r2SCAN+rVV10 predicts that CsRbTiBr<sub>6</sub> in #149 has a ΔE<sub>hull</sub> of 129 meV atom⁻¹, an E<sub>coh</sub> of 3.32 eV/atom and a density of 3.38 g/cm^3. r2SCAN predicts that Cs<sub>2</sub>Be<sub>3</sub>Se<sub>4</sub> in #72 has a V<sub>zz</sub> at the Cs nucleus of -7.66 ×10²¹ V/m², a quadrupole asymmetry parameter for cesium of 0.22, an absolute value of eQV_zz/h at the cesium nucleus of 0.635 MHz, a highest pure quadrupole resonance frequency of cesium of 0.135 MHz, a V<sub>zz</sub> at the Se nucleus of 7.03 ×10²¹ V/m² and a quadrupole asymmetry parameter for selenium of 0.96. r2SCAN+rVV10 gives Cs2HgCl in Cmcm an imaginary part of the dielectric constant due to interband transitions at 3 eV of 0.90 and an imaginary part of the dielectric constant due to interband transitions at 5 eV of 1.2. r2SCAN gives Sr<sub>3</sub>Th<sub>2</sub>UN<sub>6</sub> in #12 a (ρλ)_max (worst transport axis) of 51.0 ×10⁻¹⁶ Ω m².